* rhombohedral perovskite AlLaO$_{3}$, interstitial ruthenium: r2SCAN with HSE06 band edges (remark: a lower state may be missing) E$_{ZPL}$ (hole capture, initial charge 0) 2.89 eV, Franck-Condon shift d$_{FC}$ for capture of a hole by a center of charge 0 0.88 eV, mean energy of the phonons coupled to hole capture by a centre of charge 0 73 meV, lower bound on the HR factor for hole capture at charge 0 12.1, classical barrier for nonradiative hole capture in charge state 0 1.15 eV, emission bandwidth at 300 K for hole capture by a center of charge 0 0.63 eV
* zinc-blende GaP (F-43m), Au on Ga's site: HSE06 (remark: may be too deep) E$_{ZPL}$ (hole capture, initial charge -2) 1.14 eV, Franck-Condon shift d$_{FC}$ for capture of a hole by a center of charge -2 0.15 eV, mean energy of the phonons coupled to hole capture by a centre of charge -2 31 meV, lower bound on the HR factor for hole capture at charge -2 4.9, classical barrier for nonradiative hole capture in charge state -2 1.59 eV, emission peak energy for radiative hole capture in charge state -2 0.99 eV
* GaAl3P4 (P-43m), Re on Al's site, an ordered alloy: r2SCAN with HSE06 band edges zero-phonon line (ZPL) for electron capture at q = +1 1.36 eV, relaxation energy for electron capture in charge state +1 0.12 eV, PL FWHM (300 K, electron capture, initial charge +1) 0.18 eV
* cubic Al$_{3}$InP$_{4}$ (P$\bar{4}$3m), rhenium incorporated on the indium sublattice, an ordered alloy: r2SCAN with HSE06 band edges zero-phonon line (ZPL) for electron capture at q = +1 1.45 eV, relaxation energy for electron capture in charge state +1 0.14 eV, average phonon energy for electron capture in charge state +1 41 meV, lower limit on the Huang–Rhys factor for electron capture by a center of charge +1 3.4, classical barrier height E$_{b}$ for radiationless electron capture at defect charge +1 3.07 eV, PL FWHM (300 K, electron capture, initial charge +1) 0.22 eV
* zinc-blende ZnS (F-43m), Sn on S's site: HSE06 zero-phonon line (ZPL) for electron capture at q = +1 1.71 eV, relaxation energy for electron capture in charge state +1 0.54 eV, average phonon energy for electron capture in charge state +1 25 meV, lower limit on the Huang–Rhys factor for electron capture by a center of charge +1 21.6, classical barrier height E$_{b}$ for radiationless electron capture at defect charge +1 0.63 eV, peak emission energy E$_{em}$ for electron capture at charge +1 (if radiative) 1.17 eV
* stibnite Sb$_{2}$S$_{3}$, interstitial cobalt: r2SCAN+rVV10 with HSE06 band edges (remark: a lower state may be missing) zero-phonon line (ZPL) for electron capture at q = +2 0.94 eV, relaxation energy for electron capture in charge state +2 0.48 eV, PL FWHM (300 K, electron capture, initial charge +2) 0.37 eV
* cubic AlGa$_{7}$As$_{8}$ (F$\bar{4}$3m), interstitial carbon, an ordered alloy: HSE06 (remark: a lower state may be missing; this method missed its lab check on levels) E$_{ZPL}$ (hole capture, initial charge -1) 1.01 eV, Franck-Condon shift d$_{FC}$ for capture of a hole by a center of charge -1 0.38 eV, mean energy of the phonons coupled to hole capture by a centre of charge -1 38 meV, lower bound on the HR factor for hole capture at charge -1 10.1, classical barrier for nonradiative hole capture in charge state -1 0.26 eV, emission peak energy for radiative hole capture in charge state -1 0.63 eV
* hexagonal MoTe$_{2}$, lanthanum incorporated on the molybdenum sublattice: HSE06 (remark: the carriers may be the host's own; not checked against measurements) zero-phonon line (ZPL) for electron capture at q = 0 0.79 eV, relaxation energy for electron capture in charge state 0 0.08 eV, peak emission energy E$_{em}$ for electron capture at charge 0 (if radiative) 0.71 eV, PL FWHM (300 K, electron capture, initial charge 0) 0.15 eV
* tetragonal ZnMgSe$_{2}$ (P$\bar{4}$m2), copper incorporated on the magnesium sublattice, an ordered alloy: r2SCAN+rVV10 with HSE06 band edges (remark: this method missed its lab check on levels) zero-phonon line (ZPL) for electron capture at q = 0 1.73 eV, relaxation energy for electron capture in charge state 0 0.24 eV, average phonon energy for electron capture in charge state 0 27 meV, lower limit on the Huang–Rhys factor for electron capture by a center of charge 0 8.6, classical barrier height E$_{b}$ for radiationless electron capture at defect charge 0 2.35 eV, PL FWHM (300 K, electron capture, initial charge 0) 0.27 eV
* cubic AlIn$_{3}$As$_{4}$ (P$\bar{4}$3m), platinum incorporated on the aluminum sublattice, an ordered alloy: DD-RSH-CAM (remark: a lower state may be missing) zero-phonon line (ZPL) for electron capture at q = +1 0.78 eV, relaxation energy for electron capture in charge state +1 0.12 eV, average phonon energy for electron capture in charge state +1 22 meV, lower limit on the Huang–Rhys factor for electron capture by a center of charge +1 5.4, classical barrier height E$_{b}$ for radiationless electron capture at defect charge +1 0.96 eV, peak emission energy E$_{em}$ for electron capture at charge +1 (if radiative) 0.67 eV
* tetragonal HfSiO$_{4}$ (I4$_{1}$/amd), tantalum incorporated on the silicon sublattice: HSE06 (remark: this method missed its lab check on levels) E$_{ZPL}$ (hole capture, initial charge 0) 5.26 eV, Franck-Condon shift d$_{FC}$ for capture of a hole by a center of charge 0 1.25 eV, mean energy of the phonons coupled to hole capture by a centre of charge 0 70 meV, lower bound on the HR factor for hole capture at charge 0 17.8, classical barrier for nonradiative hole capture in charge state 0 3.22 eV, emission peak energy for radiative hole capture in charge state 0 4.01 eV
* cubic CdMg$_{3}$Te$_{4}$ (P$\bar{4}$3m), nitrogen incorporated on the tellurium sublattice, an ordered alloy: HSE06 (remark: a lower state may be missing; a charge may not be stable; not checked against measurements) zero-phonon line (ZPL) for electron capture at q = 0 2.39 eV, relaxation energy for electron capture in charge state 0 1.71 eV, average phonon energy for electron capture in charge state 0 19 meV, lower limit on the Huang–Rhys factor for electron capture by a center of charge 0 89.1, classical barrier height E$_{b}$ for radiationless electron capture at defect charge 0 0.07 eV